DFT results

[r²SCAN+rVV10] (101) surface of α-cristobalite SiO2 bearing 2.4 trimethylsiloxy and 2.4 OH groups per square nanometer, Cl atom (in Cl2OS; bonded to S; Cl-S 2.06 Å) of reacted SOCl2 (turned into CH3Cl2OS (with CH3 from the slab, on Si)), adsorption density 0.61 nm⁻² (remark: one of several forms of this termination; other products may be lower): vertical offset Δz from the highest non-H atom of the pre-adsorption surface = -0.4 Å
[r²SCAN+rVV10] bare C54-TiSi2(001), N atom (bonded to 2 C and Ta; N-C 1.45 Å, N-Ta 1.98 Å) of intact adsorbed Ta(NMe2)5, coverage 0.64 per nm² (remark: the thin slab distorts; the surface is metastable, as it has a lower form; at best metastable, as a reacted form is lower): vertical offset Δz from the highest non-H atom of the pre-adsorption surface = 6.2 Å